DFT results

AuInS in P21/c, electrons; HSE06+SOC; thermopower at 300 K for a doping level of 1e+18 cm⁻³: -515 μV/K; thermopower at 300 K for a doping level of 1e+19 cm⁻³: -318 μV/K; thermopower at 300 K for a doping level of 1e+20 cm⁻³: -136 μV/K; thermopower at 300 K for a doping level of 1e+21 cm⁻³: -39 μV/K
Zn3GaB6PO12 in R3m, electrons; r2SCAN+SOC; thermopower at 300 K for a doping level of 1e+18 cm⁻³: -425 μV/K; thermopower at 300 K for a doping level of 1e+19 cm⁻³: -233 μV/K; thermopower at 300 K for a doping level of 1e+20 cm⁻³: -82 μV/K; thermopower at 300 K for a doping level of 1e+21 cm⁻³: -35 μV/K